Calculated properties

Crystal  Space group  System  Method  Remark  Result  lab value
GeC4Si3  #156  pressurized to 20 GPa  GFN1-xTB (tight binding)  -  hole effective mass (harmonic mean over directions) 0.978 mₑ  -
Zr3HfSe8  #115  -  r²SCAN+rVV10  -  hole effective mass (harmonic mean over directions) 0.309 mₑ  -
CTi3O8  #160  -  r²SCAN  -  hole effective mass (harmonic mean over directions) 1.780 mₑ  -
YGa4N5  Immm  -  PBE  -  hole effective mass (harmonic mean over directions) 0.298 mₑ  -
Sr2BiTaO6  Pmm2  -  vdW-DF-C09  doubtful  hole effective mass (harmonic mean over directions) 1.083 mₑ  -
Cd2OFCl  #67  -  PBE  doubtful  hole effective mass (harmonic mean over directions) 0.696 mₑ  -
NbTaY2O8  #3  -  r²SCAN  -  hole effective mass (harmonic mean over directions) 1.822 mₑ  -
rutile titanium(IV) oxide  -  (110) in-plane biaxial strain of +1.2%  PBEsol  -  hole effective mass (harmonic mean over directions) 3.255 mₑ  unstrained TiO2 (anatase, I41/amd): hole mass = 0.8 m_e (298 K)
Al2GaInO6  #146  (0001) in-plane biaxial strain of -2.4%  LDA  doubtful  hole effective mass (harmonic mean over directions) 2.971 mₑ  -
lithium fluoride  #225  -  r²SCAN+D4  doubtful  hole effective mass (harmonic mean over directions) 2.366 mₑ  -
zinc-blende aluminium nitride  -  -  PBE+SOC  doubtful  hole effective mass (harmonic mean over directions) 0.662 mₑ  -
InGa2P3  I-4m2  +6.75% shear strain between [100] and [001]  GLLB-SC  -  hole effective mass (harmonic mean over directions) 0.258 mₑ  -
Ba2TiZrO6  P4/mmm  -1% uniaxial strain along [100]  PBEsol  doubtful  hole effective mass (harmonic mean over directions) 1.247 mₑ  -
Ta2Y2SrO9  #139  pressurized to 4 GPa  r²SCAN  -  hole effective mass (harmonic mean over directions) 1.593 mₑ  -
GaAgAsCl  #24  -  rSCAN  doubtful  hole effective mass (harmonic mean over directions) 0.460 mₑ  -
PbZnS2  P63mc  on the lattice of PbZnSe2  r²SCAN+rVV10  -  hole effective mass (harmonic mean over directions) 0.818 mₑ  -
Zn2SnMgO4  #111  ε_[001] = -1.6%, uniaxial  PBE+D3  doubtful  hole effective mass (harmonic mean over directions) 1.692 mₑ  -
TaLaBa2O6  #148  (0001) in-plane biaxial strain of +1.5%  PBE  doubtful  hole effective mass (harmonic mean over directions) 2.421 mₑ  -
Sn4S5Se3  Cm  +1.6% uniaxial strain along [100]  PBEsol  doubtful  hole effective mass (harmonic mean over directions) 0.563 mₑ  -
MoSeTe  #6  (001) in-plane biaxial strain of +1.6%  vdW-DF-C09  -  hole effective mass (harmonic mean over directions) 1.255 mₑ; E(ε) − E(0) 6.074 meV per atom; mean in-plane normal stress in the tension-positive convention 2.616 GPa  -
YGaIn2N4  #6  pressurized to 3 GPa  LDA  -  hole effective mass (harmonic mean over directions) 1.857 mₑ  -
Mg6SeTe5  Cmmm  -  PBEsol  -  hole effective mass (harmonic mean over directions) 0.313 mₑ  -
KSbS2  #15  shear strain of +3.38% between the [001] and [010] directions  r²SCAN  -  hole effective mass (harmonic mean over directions) 0.912 mₑ; E(ε) − E(0) 0.583 meV per atom; shear stress σs 0.186 GPa  -
PdK2C2  #164  -  r²SCAN  doubtful  hole effective mass (harmonic mean over directions) 0.757 mₑ  -